Mo₆W (Fmmm, no. 69) ((010) biaxial strain, ε = -3%) was studied in PET-MAD-S 1.6 (machine-learned potential), where its cell volume per atom equals 15.2 A^3/atom.
Ga₃AlN₂Sb₂ (Cm, no. 8) (3 GPa) was studied in GGA-PBEsol, where its density of electronic states g(E) within roughly 0.2 eV on either side of the Fermi level equals 0.218 states/eV per atom.
Within GGA-PBE, RbKCl2 (P4/mmm) (-2.4% uniaxial strain along [001]) is found to have a lowest ω_opt(Γ) (< 0 if imaginary) of 29.39 cm^-1, an average high-frequency dielectric constant of 2.595, an orientationally averaged refractive index in the long-wavelength limit of 1.611 and an extraordinary minus ordinary refractive index of -0.003.
Within r²SCAN, Nb₄AsP₃ (C2, no. 5) (sheared by +4.5% between the [001] and [010] axes) (remark: doubtful) is found to have a density of electronic states g(E) within roughly 0.2 eV on either side of the Fermi level of 0.092 states/eV per atom.
SnHfS₃Se (P3m1, no. 156) was studied in rev-vdW-DF2, where its calculated band gap equals 0.43 eV.
Within GGA-PBEsol, MgB2CGe (Pmn21) (on the lattice of CdB2CGe) is found to have a density of electronic states g(E) within roughly 0.2 eV on either side of the Fermi level of 0.191 states/eV per atom.
Within GGA-PBEsol, SnSi₇C₈ (R3m, no. 160) is found to have a ΔE_f of -0.07 eV/atom.
SnGeSi₂O₈ (Immm, no. 71) (sheared by +1.5% between the [001] and [100] axes) was studied in HSE, where its calculated band gap equals 4.42 eV.
Within SevenNet-l3i5+D3(BJ) (machine-learned potential), ScZnInO4 (R3m) is found to have a lowest ω_opt(Γ) (< 0 if imaginary) of 77.50 cm^-1.
Within optB88-vdW, CuPF₄ (Cmmm, no. 65) (8 GPa) is found to have a density of electronic states g(E) within roughly 0.2 eV on either side of the Fermi level of 0.449 states/eV per atom, a spin polarization near the Fermi level of -62.90 % and a maximum local spin moment of 0.168 μB.
Within PW91, LuLaO₃ (P3m1, no. 156) is found to have a m_h* (harmonic average over directions) of 1.266 m0.
Within GGA-PBEsol, SnCSi₆ (P4̄2m, no. 111) (-1.5% biaxial (001) strain at constant perpendicular cell length) is found to have an energy difference ΔE with respect to the unstrained lattice of 6.147 meV per atom and an average in-plane stress (tensile positive) of -3.558 GPa.